Simulation summary

formula & space group & case & functional & remark & result \\
\hline
BaGaSnSb3 & P21/m & - & optB86b-vdW & - & calculated electronic band gap 0.00 eV \\
(010)-oriented monoclinic GaAl4P4As surface & Cm, #8 & 7.8 Å thick & TASK & - & IP 5.97 eV \\
orthorhombic Ni3PtTiSi3 & Cmm2, #35 & - & HSE03 & - & calculated electronic band gap 0.00 eV \\
(010)-oriented triclinic Ba2Se3 surface & P-1, #2 & 4.9 Å thick & r²SCAN+SOC & - & IP 4.20 eV \\
(100)-oriented monoclinic Sr2Ag2In surface & C2/c, #15 & 20.5 Å thick & HSE06 & - & DOS near EF (about ±0.2 eV) 0.466 states/eV per atom \\
orthorhombic lead(II,IV) oxide & Pbam, #55 & scandium incorporated on the lead sublattice (site 2 of 2), sublattice concentration 1/12 & r²SCAN+rVV10 & doubtful: it includes the strain energy of another functional's geometry & ΔE_sub -4.31 eV \\
MgCoO3 & R-3 & (10-11) surface, 8.1 Å film & r2SCAN & - & highest spin magnetic moment among all atomic sites 2.041 μB \\
Fe3Pt4PdNi4 & Pm & neutral Fe vacancy (next to 5 Ni and 7 Pt), 24-atom cell & PBEsol & - & DOS near EF (about ±0.4 eV) 0.885 states/eV per atom; spin polarization P close to the Fermi level -37.13 %; cell spin magnetic moment 24.39 μB; highest spin magnetic moment among all atomic sites 3.117 μB \\